## YScAl2N4 (C2/m)
r²SCAN+D3(BJ)-ATM results
formation energy per atom: -1.6 eV/atom

## CaNi₂Si (R3̄m, No. 166)
WC results
remark: doubtful: it includes the strain energy of another functional's geometry
formation energy per atom: -0.6 eV/atom

## ordered Cd₂PbSe₁.₅S₀.₅Te (C2, No. 5)
DFT (r2SCAN) results
formation energy per atom: -0.6 eV/atom

## SrPt₅ (P6/mmm, No. 191)
DFT-PBEsol results
formation energy per atom: -0.5 eV/atom

## Ga₂SbSe (R3̄m, No. 166)
DFT-PBEsol results
formation energy per atom: -0.2 eV/atom

## Y₂Hf₂O₇ (C2/m, No. 12)
DFT (r2SCAN) results
formation energy per atom: -3.8 eV/atom

## Pb₃CdS₄ (Pmmm, No. 47)
GAM results
formation energy per atom: -0.4 eV/atom

## Sc₄InYN₆ (C2/m, No. 12)
DFT-PBEsol results
formation energy per atom: -1.6 eV/atom